| compound | space group | case | theory | remark | result |
|---|---|---|---|---|---|
| CaAg2PbSSe3 | P1, #1 | at 1.5 GPa | DFT (PBEsol) | - | density of states within about 0.2 eV of the Fermi level 0.475 states/eV per atom |
| LaGaAsBi | C222_1, #20 | on the lattice of LaGaSbBi | HSE06 hybrid DFT | doubtful | density of states within about 0.2 eV of the Fermi level 0.032 states/eV per atom |
| HfZrAl | P6_3/mmc, #194 | - | DFT-LDA | - | density of states within about 0.2 eV of the Fermi level 0.929 states/eV per atom |
| Ti3AuIn2 | P4/mmm, #123 | -3% biaxial strain in the (001) plane | rMS-RPBEl | - | density of states within about 0.2 eV of the Fermi level 0.922 states/eV per atom; mean in-plane stress, positive in tension -4.601 GPa |